{"compound": "FrRb3Br4", "space_group": "Cmmm, #65", "method": "B1WC", "theoretical E_gap [eV]": 5.31}